Computed values

Within RPA@r2SCAN, Al1 C1 O1 Y1 (P6₃mc) is found to have a formation energy of -1.91 eV/atom.

Within AM05, Ba2 Co1 O6 Os1 (I4/mmm) (on the lattice of Sr2CoOsO6) is found to have a net magnetic moment of 0.41 μB/atom.

Re2 S4 Se2 Ti1 (P3m1) (at 1 GPa) was studied in PBEsol+DMFT, where its largest lasting moment of a d shell in the paramagnet equals 0.099 μB, its largest instantaneous moment of a d shell equals 1.501 μB and its mass enhancement of the quasiparticles equals 1.024.

Within DFT (r2SCAN), Mn1 Ni2 (C2/m) (+2.25% uniaxial strain along [010], other dimensions held) is found to have a density of states within about 0.4 eV of the Fermi level of 1.029 states/eV per atom and a largest spin moment on one atom of 3.684 μB.

C14H24Ge2 (C2/m) was studied in r2SCAN+D3(BJ) (remark: doubtful), where its hole mass (harmonic mean over directions) equals 2.670 m_e.

Within hybrid DFT (HSE06), In2 Pt6 Sb1 Sn1 (P6̄m2) is found to have a computed band gap of 0.00 eV.

Within DFT (PBEsol), Ag1 Ni4 Se8 (F4̄3m) is found to have a volume of 19.6 Å³/atom.

Within DFT (PBEsol), Fe2 Ni5 Pd5 (Pmmm) (Pmmm order with 67% unlike pairs) is found to have a density of states within about 0.4 eV of the Fermi level of 0.993 states/eV per atom, a spin polarisation near the Fermi level of -54.30 % and a largest spin moment on one atom of 3.109 μB.

Cr1 Nb1 Pt6 (P4/mmm) was studied in DFT (PBEsol), where its lattice constant a equals 3.919 Å, its lattice constant c equals 7.813 Å, its density equals 18.21 g/cm³ and its mean distance to the nearest neighbour equals 2.762 Å.

Al3 S4 (P4̄3m) was studied in MACE-MPA-0 (machine-learned potential), where its volume equals 20.8 Å³/atom.

Within PET-MAD-S 1.6 (machine-learned potential), Au1 Ba5 Zn4 (P4/mmm) is found to have a formation energy of -0.32 eV/atom.

Within DFT (r2SCAN), Ba2 Nb1 O6 Ti1 (P4/mmm) is found to have a formation energy of -3.33 eV/atom.

Ag1 Co1 (P4/nmm) was studied in hybrid DFT (HSE06), where its density of states within about 0.2 eV of the Fermi level equals 0.391 states/eV per atom, its spin polarisation near the Fermi level equals -48.05 % and its largest spin moment on one atom equals 2.112 μB.

ordered Hg₀.₂₅Mg₀.₅Zn₀.₂₅Te (Pmm2) was studied in DFT-LDA, where its formation energy equals -0.47 eV/atom.

Within LC-ωPBE, Hf1 Pt1 Se4 (P1) is found to have a computed smallest direct gap of 5.236 eV.

Within MS1, N5 Ta4 (I4/m) is found to have a density of states within about 0.2 eV of the Fermi level of 0.169 states/eV per atom.